LiYSi [No. 194], (0001) surface plane by PBEsol → surface energy σ 1.28 J/m2
Y₂Ti₃O₉ [No. 62], (0 1 0) surface plane by r²SCAN → valence band maximum below the vacuum level 5.77 eV
Cu3In [P63/mmc] by r²SCAN → modulus of rigidity (G) 37 GPa, E-modulus 102 GPa
Cs₃BiTe₃ [No. 62], (1 2 1) surface plane by r2SCAN+rVV10 → surface energy σ 0.23 J/m2
PdZn₃ [No. 139], (2 1 3) surface plane by r²SCAN → WF 4.43 eV
ThMo6Se2S6 [P-1] by HSE06 → calculated direct band gap 1.51 eV
HgTe₄ [No. 152], temperature: 300, bands: hse06, carriers: electrons, doping: 19 by strained cells' stresses (r2SCAN+rVV10) → longitudinal elastic constant supplied to AMSET 44 GPa
Cd2Te3O8 [C2] by phonons at Γ and the response to a field (r2SCAN) → εs (AMSET input) 10.3, effective polar phonon energy 37 meV
PbSiAsO₆ [No. 149] by r2SCAN+rVV10 → enthalpy of formation -1.85 eV/atom
Hf₂NiPdGe₂ [No. 115] by r²SCAN → modulus of rigidity (G) 75 GPa, E-modulus 192 GPa
CaLu₂O₄ [No. 227] by r2SCAN0 → εs 11.5
HoAl3 [R-3m] by r2SCAN, for the best-conducting or the mean polarisation (remark: above a zero of ε1 at 1.20 eV that is too damped to count) → Epl of the lowest plasmon mode (best-conducting or average polarization) 15.22 eV
HoScHg [No. 62], (1 0 0) surface plane by r²SCAN → WF 2.75 eV
ScZr₄C₄O [No. 139] by r²SCAN → ρph(300 K) along the best-conducting direction (r2SCAN, SOC-corrected where applicable) 14.82 μΩ·cm
Tl₂S₃ [No. 186] by optB86b-vdW → mass per unit volume 7.13 g/cm^3, energy above the convex hull of competing phases 164 meV/atom
SmAgBi₂ [No. 129] by r2SCAN with the coupling to phonons → γ (r2SCAN) 3.99 mJ/(mol K²)
Al2Ti2GeO9 [R-3c], temperature: 300 by HSE06 → lattice contribution to the thermal conductivity at 300 K, maximum over all directions (Boltzmann transport, HSE06) 10.39 W/(m·K), Tr(κL)/3 of the isotope-pure crystal at 300 K from the phonon Boltzmann equation with HSE06 10.41 W/(m·K), relative contribution of four-phonon processes to the scattering of heat-carrying modes at 300 K, from the Boltzmann transport equation with HSE06 2.6 %, phonon mean-free-path at a normalised accumulated thermal conductivity of 0.5 at 300 K (Peierls–Boltzmann equation, HSE06) 45.7 nm, HSE06 lattice thermal conductivity in the a direction at 300 K from the phonon BTE 10.39 W/(m·K), HSE06 phonon thermal conductivity in the b direction at 300 K from Boltzmann transport theory 10.39 W/(m·K)
FeTiTaO₆ [No. 102] by HSE06, on the structure from r2SCAN+U, of the electrons alone, at long wavelengths → index of refraction (n) 2.355, double refraction 0.142
ZrGeO4 [Cmmm] by r²SCAN → modulus of rigidity (G) 115 GPa, E-modulus 296 GPa
Ba₂PbBiO₆ [No. 12] by r²SCAN → mass per unit volume 8.07 g/cm^3, energy above the convex hull of competing phases 1 meV/atom, atomisation energy per atom 4.58 eV/atom, density of states at the Fermi level 0.09 per eV per atom
Cu₃WO₆ [No. 205], gap: HSE06, wavelength: 193, period: 100, width: 30, height: 150 by an index that was given by hand (remark: a lower bound, with an index that was given by hand) → wire-grid PER at 193 nm 64.4 dB
La₃Lu₅Pd₄ [No. 123] by r²SCAN → highest Γ-point phonon frequency without LO–TO splitting 136 cm^-1, minimum optical vibrational frequency 22 cm^-1, La vibrational wavenumber (in phase with its own images) 54 cm^-1
NiMnO₃ [No. 62], (1 2 1) surface plane by r2SCAN+U (remark: perhaps lowered by a distortion) → surface energy σ 1.27 J/m2
BaInSbF [P4/nmm], (102) surface by r2SCAN+rVV10 → WF 3.04 eV
MgHf₃N₄ [No. 194], start: r²SCAN by G0W0@r2SCAN → G0W0 electron lifetime at 2 eV 6.5 fs, single-shot GW inelastic MFP of excited electrons at 2 eV 2.9 nm, quasihole lifetime at 2 eV from one-shot GW 5.3 fs, hole IMFP at 2 eV (G0W0) 1.8 nm, single-shot GW inelastic MFP of excited electrons at 5 eV 1.0 nm
HfGeSe₃ [No. 160] by r2SCAN+D4 → incompressibility 25 GPa
BeAl₂SiAs₄ [No. 121] by r²SCAN → volume 20.9 Å³/atom
AlB2-type CaB₂ by PBEsol → electron-phonon-coupling-weighted log-average phonon energy 43.0 meV, London penetration depth λL in the clean limit 57 nm, ξ0 (clean limit) 24 nm, superconducting gap variation over the Fermi surface 230 %, λ⟨ω²⟩ 1839 meV²
Ba4Ir3O10 [Cmce] by time-dependent r2SCAN → energy of the dominant peak in the electron energy-loss spectrum from time-dependent DFT 28.6 eV
PtSi₂S₆ [No. 162] by r2SCAN+rVV10 → volume 18.7 Å³/atom
Ni₇O₆(SeO₄) [No. 166] by r2SCAN+U → largest atomic magnetic moment 1.66 μ_B, μ_0M_s 0.00 T, magnetic energy difference ΔE = E_other − EFM (lowest-energy other order) -90 meV per magnetic atom
MgAl₃Si₆ [No. 51], (0 0 1) surface plane by r²SCAN → surface energy σ 0.82 J/m2